Calculated properties

With r2SCAN meta-GGA, we obtain for orthorhombic ordered Hf0.5Ti0.5TaSi2 (Pmmm, #47) (on the lattice of HfTiV2Si4) a density of electronic states g(E) within roughly 0.2 eV on either side of the Fermi level of 0.437 states/eV per atom.

Calculations on tetragonal Mo2 Nb5 Ta1 W4 (I4mm, #107) with r2SCAN meta-GGA yield a theoretical band gap of 0.00 eV.

Calculations on triclinic ordered YTa0.5Nb0.5O4 (P-1, #2) with HSE06 hybrid DFT yield a theoretical lowest direct bandgap of 5.397 eV.

Calculations on rhombohedral Ni1 Pt1 Si2 Ti2 (R3m, #160) with HSE06 hybrid DFT yield a theoretical band gap of 1.29 eV.

With OFR2, we obtain for tetragonal Al6 Ca1 Sc1 (P4/mmm, #123) a density of electronic states g(E) within roughly 0.2 eV on either side of the Fermi level of 0.344 states/eV per atom.

Calculations on tetragonal Ba1 Ca1 Co1 Mn1 O5 (I4/mmm, #139) (-1% uniaxial strain along [001]) with HSE06 hybrid DFT yield a total magnetic moment per atom of 0.78 μ_B/atom.

Calculations on trigonal B2 F2 O3 Sn1 (P31m, #157) with DFT-LDA yield an electron effective mass of 1.08 mₑ.

Calculations on trigonal Al2 B5 Ga1 N8 (P3m1, #156) with r2SCAN+D3(BJ)-ATM yield a cell volume per atom of 10.9 A^3/atom.

Calculations on monoclinic Cs1 Na1 S2 Zn1 (C2/c, #15) (-1.5% uniaxial strain along [100]) with HSE06 hybrid DFT yield a theoretical band gap of 3.54 eV.

Calculations on trigonal hafnium molybdate (HfMo2O8) (P-3m1, #164) with rVV10 (remark: doubtful: it relaxed to a cell whose proportions differ from the given one's by over 8%) yield a directionally averaged hole effective mass (harmonic mean) of 2.905 mₑ, an elastic constant C11 of 65.30 GPa, an elastic constant C12 of 123.8 GPa, an elastic constant C13 of 23.91 GPa and an elastic constant C33 of 13.13 GPa.

With MACE-MPA-0 (machine-learned potential), we obtain for cubic Ca1 K1 O6 Ta2 (Fm-3m, #225) (remark: without LO-TO splitting) a highest optical phonon frequency at Γ of 784 cm-1.

With DFT (PBEsol), we obtain for Co2Ni3Al3 (Amm2) a theoretical band gap of 0.00 eV.

Calculations on rutile vanadium dioxide (P4_2/mnm, #136) (+4.5% shear strain between [001] and [100]) with DFT-LDA yield a theoretical band gap of 0.00 eV. Measurements on unstrained VO2 (monoclinic M1, P21/c) find an optical gap of 0.6 eV.

Calculations on rhombohedral N1 Y5 (R-3m, #166) (-1.5% uniaxial strain along [1-100]) with HSE06 hybrid DFT yield a theoretical band gap of 0.00 eV.

Calculations on tetragonal Sn1 V2 (I4/mmm, #139) (+1.5% biaxial strain in the (001) plane) with DFT (PBEsol) yield a theoretical band gap of 0.00 eV.

With r2SCAN meta-GGA, we obtain for CoIr2Ge4 (C2/m) an E_form of -0.21 eV per atom.